HfMoN2 (11-20) (space group No. 187), 8.8-Å-thick slab; PET-OMat-S (machine-learned potential); surface energy γ 1.82 J/m2
ferroelectric orthorhombic ZrO2 (100), 8.0-Å-thick slab; PET-OMAD-S (machine-learned potential) (remark: doubtful); surface energy γ 1.33 J/m2 [experiment: ZrO2 (monoclinic, P21/c): mean surface energy = 3.4 J/m² (surface enthalpy, anhydrous surface, averaged over facets, calorimetry on nanoparticles)]
β-LiAl (110), 4.5-Å-thick slab; DFT (PBEsol); surface energy γ 0.77 J/m2
RhIrO4 (010) (space group No. 65), 6.4-Å-thick slab; PW91 (remark: doubtful: it includes the strain energy of another functional's geometry); surface energy γ 1.16 J/m2
face-centered cubic Co (110), 16.2-Å-thick slab; SevenNet-0 (machine-learned potential); surface energy γ 2.28 J/m2 [experiment: Co (Fm-3m): mean surface energy = 2.282 J/m² (high temperature, near melting point)]
MnPdTe2 (11-20) (space group No. 164), 6.2-Å-thick slab; MACE-MPA-0 (machine-learned potential); surface energy γ 0.35 J/m2
BaCu2As2 (space group I4/mmm), (101) surface, 11.8 Å film; DFT (PBEsol); surface energy γ 0.71 J/m2
V2B3 (001) (space group No. 63), 8.9-Å-thick slab; DFT (PBE); surface energy γ 3.64 J/m2
tetragonal AgGaS2 (110), 14.0-Å-thick slab; PBE+D3(BJ) (remark: doubtful: it includes the strain energy of another functional's geometry); surface energy γ 0.65 J/m2
fluorite-type CoSi2 (space group Fm-3m), (111) surface, 9.2 Å film; MACE-MPA-0 (machine-learned potential); surface energy γ 1.50 J/m2
Ag3In (11-20) (space group No. 187), 4.6-Å-thick slab; revPBE; surface energy γ 0.65 J/m2
Cs2PtI6 (111) (space group No. 225), 19.5-Å-thick slab; DFT (PBEsol); surface energy γ 0.07 J/m2
Ni2GeSi (001) (space group No. 11), 5.7-Å-thick slab; DFT (PBEsol); surface energy γ 1.61 J/m2
RbKH2 (space group R-3m), (11-20) surface, 4.1 Å film; PET-OMAD-S (machine-learned potential); surface energy γ 0.24 J/m2
GeSiO4 (010) (space group No. 65), 9.2-Å-thick slab; DFT-LDA (remark: doubtful: it includes the strain energy of another functional's geometry); surface energy γ 1.56 J/m2
PbCdTe2 (11-20) (space group No. 166), 6.6-Å-thick slab; DFT (PBEsol); surface energy γ 0.44 J/m2